According to PET-OMAD-S (machine-learned potential), ZrTiSi [P4/nmm] has a C44 of 70.39 GPa and a Poisson's ratio νH in the Hill approximation of 0.291. According to MACE-MPA-0 (machine-learned potential), trigonal ZrTa3Al2C2 [No. 156] has a C44 of 111.4 GPa, a Poisson's ratio νH in the Hill approximation of 0.255, a longitudinal sound speed in the polycrystalline material of 5.673 km s⁻¹, an isotropic aggregate VS of 3.254 km s⁻¹ and an elastic Debye temperature θD of 436.6 K. According to DFT-PBEsol, cubic Fe2Ir2O7 [No. 227] (remark: not the ground state) has a C44 of 60.26 GPa, a highest phonon frequency at q = 0 for the cell used in the calculation of 773.2 cm^-1, a highest spin magnetic moment among all atomic sites of 3.662 μB, a Poisson's ratio νH in the Hill approximation of 0.318, a longitudinal sound speed in the polycrystalline material of 5.746 km s⁻¹ and an isotropic aggregate VS of 2.966 km s⁻¹. According to MACE-MPA-0 (machine-learned potential), rhombohedral PdNi2Sn4 [No. 166] has a C44 of 45.30 GPa, a Poisson's ratio νH in the Hill approximation of 0.317, a longitudinal sound speed in the polycrystalline material of 4.043 km s⁻¹, an isotropic aggregate VS of 2.093 km s⁻¹ and an elastic Debye temperature θD of 257.7 K. According to MACE-MPA-0 (machine-learned potential), tetragonal PtIn4Ga [No. 123] has a C44 of 18.50 GPa, a Poisson's ratio νH in the Hill approximation of 0.337, a longitudinal sound speed in the polycrystalline material of 3.046 km s⁻¹, an isotropic aggregate VS of 1.511 km s⁻¹ and an elastic Debye temperature θD of 175.0 K. According to HSE06+D3, SbTeBr [P3m1] has a C44 of 7.18 GPa and a Poisson's ratio νH in the Hill approximation of 0.244. At the PET-OMat-S (machine-learned potential) level, hexagonal BaTlSb [No. 186] shows a C44 of 17.33 GPa, a Poisson's ratio νH in the Hill approximation of 0.259, a longitudinal sound speed in the polycrystalline material of 2.639 km s⁻¹, an isotropic aggregate VS of 1.505 km s⁻¹ and an elastic Debye temperature θD of 145.2 K. At the DFT (r2SCAN) level, A-type Lu2O3 [No. 164] shows a C44 of 90.80 GPa, a Poisson's ratio νH in the Hill approximation of 0.365, a longitudinal sound speed in the polycrystalline material of 4.718 km s⁻¹, an isotropic aggregate VS of 2.178 km s⁻¹ and an elastic Debye temperature θD of 313.3 K. When Lu2O3 (Ia-3) is measured, the Poisson's ratio is 0.3 (ceramic). When Lu2O3 (Mn2O3 type, Ia-3) is measured, the longitudinal speed of sound is 5.073 km/s (polycrystal, 293 K, 96% dense, resonance), the transverse speed of sound is 2.772 km/s (polycrystal, 293 K, 96% dense, resonance) and the Debye temperature is 376.1 K (polycrystal, 293 K, from elastic constants, 96% dense). At the MACE-MPA-0 (machine-learned potential) level, rhombohedral Ti4V3C3N4 [No. 160] shows a C44 of 203.9 GPa and a Poisson's ratio νH in the Hill approximation of 0.242. At the DFT-PBEsol level, rhombohedral K3TiCl6 [No. 148] shows a C44 of 5.53 GPa, a highest spin magnetic moment among all atomic sites of 0.830 μB, a Poisson's ratio νH in the Hill approximation of 0.349, a longitudinal sound speed in the polycrystalline material of 3.403 km s⁻¹, an isotropic aggregate VS of 1.639 km s⁻¹ and an elastic Debye temperature θD of 179.2 K. According to SevenNet-l3i5 (machine-learned potential), trigonal MgLaPd2Ge2 [No. 164] has a C44 of 25.97 GPa, a Poisson's ratio νH in the Hill approximation of 0.379, a longitudinal sound speed in the polycrystalline material of 4.050 km s⁻¹, an isotropic aggregate VS of 1.789 km s⁻¹ and an elastic Debye temperature θD of 222.8 K. According to MACE-MPA-0 (machine-learned potential), rhombohedral Zr2V3W [No. 166] has a C44 of 44.77 GPa and a Poisson's ratio νH in the Hill approximation of 0.348. According to MACE-MPA-0 (machine-learned potential), trigonal Fe2Co5Ni3 [No. 156] has a C44 of 45.86 GPa and a Poisson's ratio νH in the Hill approximation of 0.342. At the PET-OMat-S (machine-learned potential) level, hexagonal CaPd4Ga6 [No. 187] shows a C44 of 29.85 GPa, a Poisson's ratio νH in the Hill approximation of 0.416, a longitudinal sound speed in the polycrystalline material of 3.911 km s⁻¹, an isotropic aggregate VS of 1.486 km s⁻¹ and an elastic Debye temperature θD of 192.9 K. According to PET-OMat-S (machine-learned potential), FeAu4 [I4/mmm] has a C44 of 23.90 GPa, a Poisson's ratio νH in the Hill approximation of 0.430, a longitudinal sound speed in the polycrystalline material of 3.104 km s⁻¹, an isotropic aggregate VS of 1.089 km s⁻¹ and an elastic Debye temperature θD of 143.6 K. At the MACE-MPA-0 (machine-learned potential) level, hexagonal LaRhGe [No. 194] shows a C44 of 25.78 GPa, a Poisson's ratio νH in the Hill approximation of 0.390, a longitudinal sound speed in the polycrystalline material of 3.629 km s⁻¹, an isotropic aggregate VS of 1.542 km s⁻¹ and an elastic Debye temperature θD of 183.2 K. According to MACE-MPA-0 (machine-learned potential), tetragonal IrCo5Ni [No. 107] has a C44 of 140.3 GPa, a Poisson's ratio νH in the Hill approximation of 0.286, a longitudinal sound speed in the polycrystalline material of 5.675 km s⁻¹, an isotropic aggregate VS of 3.109 km s⁻¹ and an elastic Debye temperature θD of 456.0 K. At the PET-OMat-S (machine-learned potential) level, trigonal TaCrGaC [No. 164] shows a C44 of 131.5 GPa, a Poisson's ratio νH in the Hill approximation of 0.234, a longitudinal sound speed in the polycrystalline material of 5.523 km s⁻¹, an isotropic aggregate VS of 3.253 km s⁻¹ and an elastic Debye temperature θD of 456.9 K. According to EAM (force field), tetragonal Ti4MoCo3 [No. 123] has a C44 of 86.54 GPa, a Poisson's ratio νH in the Hill approximation of 0.343, a longitudinal sound speed in the polycrystalline material of 5.549 km s⁻¹, an isotropic aggregate VS of 2.716 km s⁻¹ and an elastic Debye temperature θD of 369.1 K. At the PET-OMat-S (machine-learned potential) level, rhombohedral CoPt2Cu [No. 160] shows a C44 of 59.37 GPa, a Poisson's ratio νH in the Hill approximation of 0.322, a longitudinal sound speed in the polycrystalline material of 4.463 km s⁻¹, an isotropic aggregate VS of 2.288 km s⁻¹ and an elastic Debye temperature θD of 318.1 K. At the PET-OMat-S (machine-learned potential) level, tetragonal LaPtAuSi2 [No. 129] shows a C44 of 65.27 GPa, a Poisson's ratio νH in the Hill approximation of 0.306, a longitudinal sound speed in the polycrystalline material of 4.399 km s⁻¹, an isotropic aggregate VS of 2.326 km s⁻¹ and an elastic Debye temperature θD of 289.5 K. At the PET-MAD-S 1.6 (machine-learned potential) level, tetragonal Zr3Sb4 [No. 139] shows a C44 of 47.01 GPa and a Poisson's ratio νH in the Hill approximation of 0.228. According to PET-OMAD-S (machine-learned potential), tetragonal YScCu [No. 129] has a C44 of 25.47 GPa, a Poisson's ratio νH in the Hill approximation of 0.329, a longitudinal sound speed in the polycrystalline material of 4.429 km s⁻¹, an isotropic aggregate VS of 2.237 km s⁻¹ and an elastic Debye temperature θD of 267.0 K. According to PET-OMAD-S (machine-learned potential), tetragonal Ti2WCu [No. 123] has a C44 of 47.76 GPa, a Poisson's ratio νH in the Hill approximation of 0.364, a longitudinal sound speed in the polycrystalline material of 4.657 km s⁻¹, an isotropic aggregate VS of 2.156 km s⁻¹ and an elastic Debye temperature θD of 294.4 K. At the SevenNet-l3i5 (machine-learned potential) level, tetragonal HfCoSi [No. 129] shows a C44 of 57.50 GPa, a Poisson's ratio νH in the Hill approximation of 0.356, a longitudinal sound speed in the polycrystalline material of 5.268 km s⁻¹, an isotropic aggregate VS of 2.491 km s⁻¹ and an elastic Debye temperature θD of 338.8 K. At the PET-MAD-S 1.6 (machine-learned potential) level, tetragonal TiIr2Ga [No. 139] shows a C44 of 111.5 GPa, a Poisson's ratio νH in the Hill approximation of 0.284, a longitudinal sound speed in the polycrystalline material of 5.030 km s⁻¹, an isotropic aggregate VS of 2.765 km s⁻¹ and an elastic Debye temperature θD of 377.4 K. At the Stillinger-Weber (force field) level, tetragonal CdHg4Se2Te3 [No. 119] shows a C44 of 20.46 GPa, a Poisson's ratio νH in the Hill approximation of 0.335, a longitudinal sound speed in the polycrystalline material of 2.981 km s⁻¹, an isotropic aggregate VS of 1.483 km s⁻¹ and an elastic Debye temperature θD of 157.0 K. At the MACE-MPA-0 (machine-learned potential) level, hexagonal Nb2CrFe3 [No. 194] shows a C44 of 48.17 GPa, a Poisson's ratio νH in the Hill approximation of 0.349, a longitudinal sound speed in the polycrystalline material of 5.347 km s⁻¹, an isotropic aggregate VS of 2.575 km s⁻¹ and an elastic Debye temperature θD of 363.1 K. At the PET-MAD-S 1.6 (machine-learned potential) level, tetragonal LiGaS2 [No. 122] shows a C44 of 35.40 GPa, a highest phonon frequency at q = 0 for the cell used in the calculation of 377.4 cm^-1, a Poisson's ratio νH in the Hill approximation of 0.283, a longitudinal sound speed in the polycrystalline material of 5.162 km s⁻¹, an isotropic aggregate VS of 2.838 km s⁻¹ and an elastic Debye temperature θD of 347.0 K. At the DFT (r2SCAN) level, CuCd2InS4 [I-42m] shows a C44 of 30.67 GPa, a Poisson's ratio νH in the Hill approximation of 0.357, a longitudinal sound speed in the polycrystalline material of 4.467 km s⁻¹, an isotropic aggregate VS of 2.107 km s⁻¹ and an elastic Debye temperature θD of 247.4 K. According to MACE-MPA-0 (machine-learned potential), Cs2N3Br [P4/mbm] has a C44 of 3.62 GPa, a Poisson's ratio νH in the Hill approximation of 0.301, a longitudinal sound speed in the polycrystalline material of 2.462 km s⁻¹, an isotropic aggregate VS of 1.314 km s⁻¹ and an elastic Debye temperature θD of 139.6 K. At the DFT (LDA) level, tetragonal Li2TlAsS4 [No. 121] shows a C44 of 9.04 GPa, a Poisson's ratio νH in the Hill approximation of 0.331, a longitudinal sound speed in the polycrystalline material of 3.626 km s⁻¹, an isotropic aggregate VS of 1.824 km s⁻¹ and an elastic Debye temperature θD of 221.5 K.